Simulation summary

A surface Mo atom (bonded to 2 O and 10 Mo, and to O of the adsorbate; 1.1 Å below the adsorbate-free surface's top heavy atom; Mo-O 2.04 to 2.07 Å, Mo-Mo 2.60 to 3.16 Å, Mo-adsorbate O 2.34 Å; one of 2 alike) beside reacted hexafluoroacetylacetone (enol) (split into C5HF6O2 (on Mo) and H (on O)) on Mo(110), with half a layer of O in threefold hollows (2×1) (coverage 0.89 per nm²) was studied in r2SCAN on r2SCAN+rVV10 geometries (remark: other products may be lower), where its ground-state q_Bader(Mo) equals 0.77 e and its q_Bader(Mo) with the core hole (hole charge included) equals 0.30 e.